Simulation summary

When a Ga atom (bonded to 4 O; 3.45 Å from the defect) at interstitial H (charge +1; as a hydroxyl; nearest metals Zn at 2.4 Å, Zn at 2.5 Å, In at 2.7 Å, Ga at 2.7 Å and Zn at 2.8 Å) in amorphous InGaZnO4 quenched at 3 K/ps is calculated with r²SCAN (remark: such values missed their lab check; a learned potential made the glass; includes a lasting rearrangement of the glass; the sign means little, as η is near 1), the NQCC C_Q for Ga-71 is 22.7 MHz and the asymmetry parameter η of the electric field gradient tensor is 0.94.

We ran LAK on r2SCAN geometries on a Ga atom (bonded to 4 O; 3.06 Å from the defect) at interstitial H (charge +1; as a hydroxyl; nearest metals Ga at 2.4 Å, Zn at 2.4 Å, Ga at 2.6 Å, Ga at 3.1 Å and Ga at 3.2 Å) in amorphous Ga-Zn mixed oxide with a molar Ga-to-Zn ratio of 5:1 (remark: such values missed their lab check; a learned potential made the glass) and found that its NQCC C_Q for Ga-71 is 22.5 MHz.